With PET-OMAD-S (machine-learned potential), we obtain for HfSnSe$_4$ (C2/m) (remark: doubtful: it includes the strain energy of another functional's geometry) a formation energy of -0.79 eV atom⁻¹.

With GGA-PBEsol, we obtain for the (10-10) surface of CoFe (R-3m) (5.0 Å film) a spin polarization near E$_F$ of -66.13 % and a maximum site-projected spin moment of 2.791 μB.

Calculations on neutral antisite gallium on the aluminum sublattice in GaAlNAs (P3m1) (relative to the pure elements, supercell of 36 atoms) with GGA-PBEsol yield a formation energy E$_f$ of 0.61 eV.

Calculations on the (10$\bar{1}$0) surface plane of germanium(IV) sulfide (P3$_2$21) (11.5 Å thick) with DFT-LDA yield a VBM depth below vacuum of 6.31 eV.

With DFT-LDA, we obtain for the (001) surface plane of Ru$_2$Al$_3$ (I4/mmm) (14.3 Å thick) (remark: doubtful) a DOS near E$_F$ (about ±0.2 eV) of 0.198 states/eV per atom.

Calculations on a sheet of Al2TeSe with GGA-PBEsol (remark: doubtful) yield a VBM depth below vacuum of 5.20 eV.

Calculations on the (100) surface plane of Ga$_3$PSb$_2$ (Imm2) (4.2 Å thick) with r2SCAN meta-GGA yield an E$_{vac}$ − E$_{CBM}$ of 3.76 eV.

With GGA-PBE, we obtain for Ba$_2$AgSb (Fm$\bar{3}$m) an atomic volume of 36.4 Å³/atom.

Calculations on Nb$_2$Cd$_3$Sb$_2$P$_2$ (Cmm2) with PET-OMAD-S (machine-learned potential) (remark: doubtful: the cell and its end members may not have kept one structure) yield an excess enthalpy over a mechanical mixture of P$\bar{4}$3m Nb$_2$Cd$_3$P$_4$ and P$\bar{4}$3m Nb$_2$Cd$_3$Sb$_4$ of -31.92 meV/atom.

Calculations on the (11-20) surface of TiWN (P3m1) (7.5 Å film) with GGA-PBE yield a mean nearest-neighbour (NN) spacing of 2.037 Å, a separation of the film's two opposite outermost atomic planes of 6.033 Å and a shortest interatomic distance of 1.970 Å.

With r2SCAN+rVV10, we obtain for a neutral platinum interstitial in TaPtSe$_4$ (P$\bar{3}$m1) (relative to the pure elements, supercell of 24 atoms) (remark: doubtful: it includes the strain energy of another functional's geometry) a formation energy E$_f$ of 1.08 eV.

With GGA-PBE, we obtain for CrWMoO$_9$ (P2/m) a formation energy of -1.77 eV atom⁻¹.

As measured, BN (cubic, F-43m) has an electron affinity of -0.3 eV. Calculations on a two-dimensional structure of boron nitride (P$\bar{6}$m2) (3L) with DFT-LDA yield an E$_{vac}$ − E$_{CBM}$ of 1.82 eV.

With GGA-PBEsol, we obtain for the (100) surface plane of RuCoSi$_2$ (P2$_1$) (9.1 Å thick) a workfunction of 4.48 eV.

Calculations on the (001) surface of NaBH4 (P42/nmc) (5.8 Å film) with PBEsol+D3(BJ) yield a VBM depth below vacuum of 6.67 eV.

With Tersoff (force field), we obtain for SiGe3 (Cm) an atomic volume of 23.2 Å³/atom.

With GGA-PBEsol, we obtain for Li$_2$TaNbO$_6$ (R3) a computed bandgap of 3.48 eV.

As measured, HfN (Fm-3m) has a work function of 3.7 eV. Calculations on the (110) surface plane of rock salt hafnium mononitride (Fm$\bar{3}$m) (11.3 Å thick) with r2SCAN meta-GGA yield a workfunction of 3.67 eV.

Calculations on Mo2WO9 (P-3m1) with GGA-PBEsol (remark: doubtful: the cell and its end members may not have kept one structure) yield an excess enthalpy over a mechanical mixture of Pm$\bar{3}$m WO$_3$ and Pm$\bar{3}$m MoO$_3$ of 1.652 meV/atom.

Calculations on a two-dimensional structure of Sc$_2$Ge$_2$S$_5$ (P$\bar{3}$m1) (2L) with rev-vdW-DF2 yield an E$_{vac}$ − E$_{CBM}$ of 5.20 eV.

Calculations on the (001) surface plane of copper disulfide (Pa$\bar{3}$) (8.7 Å thick) with r2SCAN+D4 yield a workfunction of 5.34 eV.

With DFT-LDA, we obtain for the (11$\bar{2}$0) surface plane of thallium indium disulfide-III (5.7 Å thick) (remark: doubtful: it includes the strain energy of another functional's geometry) a specific surface energy of 0.62 J/m^2.

With GGA-PBEsol, we obtain for sulfur-site phosphorus in a sheet of MoSTe (8.33% P substitution) a vertical height h between the lowest and highest atoms of 3.373 Å, a mean distance between the dopant and its 3 nearest neighbours of 2.397 Å and a ΔA$_{atom}$/A$_{atom}$ of 0.601 %.

With GGA-PBE, we obtain for Hf2ZrMoPb2 (Immm) a DOS near E$_F$ (about ±0.2 eV) of 0.528 states/eV per atom.

Calculations on a sheet of BiSbSeTe2 (P2/m) (2 layers) with PBE+D3(BJ) yield a VBM depth below vacuum of 4.88 eV.

With WC, we obtain for the (010) surface plane of Hg$_3$ZnSe$_2$Te$_2$ (Cm) (8.7 Å thick) a VBM depth below vacuum of 5.13 eV.

Calculations on the (11$\bar{2}$0) surface plane of ScInN$_2$ (P3m1) (7.1 Å thick) with GGA-PBE yield a computed bandgap of 1.32 eV.

Calculations on Si$_2$GeO$_6$ (C222) with DFT-LDA yield a formation energy of -2.60 eV atom⁻¹.

With r2SCAN meta-GGA, we obtain for titanium-site hafnium in TiNiSi$_2$ (Pmmm) (site fraction 1/8) a DOS near E$_F$ (about ±0.4 eV) of 0.462 states/eV per atom.

With r2SCAN meta-GGA, we obtain for the (11$\bar{2}$0) surface plane of α-lithium metaaluminate (8.5 Å thick) (remark: doubtful: it includes the strain energy of another functional's geometry) a specific surface energy of 2.26 J/m^2.

Calculations on the (10$\bar{1}$0) surface plane of InGaS$_3$ (R32) (7.4 Å thick) with PBE+D4 yield an E$_{vac}$ − E$_{CBM}$ of 4.86 eV.

With SevenNet-0 (machine-learned potential), we obtain for Zn$_2$CdGa$_2$GeO$_8$ (Cm) an atomic volume of 11.7 Å³/atom.